GaTlCl$_2$F$_4$ (C2/m, monoclinic) / PET-MAD-S 1.6 (machine-learned potential) / average volume per atom: 16.2 Å^3/atom
TiF$_2$Cl$_2$ (P2/c, monoclinic), 4.5 GPa / r2SCAN+rVV10 / average volume per atom: 16.4 Å^3/atom
IrNaF$_6$ (R$\bar{3}$m, rhombohedral) / hybrid DFT (HSE06) / average volume per atom: 14.2 Å^3/atom
ordered Sn$_{0.5}$Ge$_{0.4}$Si$_{0.1}$ (Imm2, orthorhombic) / GFN1-xTB (tight binding) / average volume per atom: 28.1 Å^3/atom
Ga$_2$AuZr (P4/mmm, tetragonal) / DFT (r2SCAN) / average volume per atom: 17.5 Å^3/atom
SnGe5S2Te4 (Cm) / DFT (PBEsol) / average volume per atom: 24.8 Å^3/atom
In3AsS3 (Cm), +4.5% uniaxial strain along [001] / AM05 / average volume per atom: 29.4 Å^3/atom
inverse Heusler NiFe$_2$Si / r2SCAN+rVV10 / average volume per atom: 11.0 Å^3/atom
HfPdAgIn (F-43m) / PET-OMAD-S (machine-learned potential) / average volume per atom: 17.8 Å^3/atom
RbCs$_5$Cl$_2$Br$_4$ (C2/m, monoclinic) / MACE-MPA-0 (machine-learned potential) / average volume per atom: 46.5 Å^3/atom
FeMoHf$_2$ (Fm$\bar{3}$m, cubic) / hybrid DFT (HSE06) / average volume per atom: 16.8 Å^3/atom
Y2RhSi2 (P4/mbm) / DFT (PBEsol) / average volume per atom: 18.6 Å^3/atom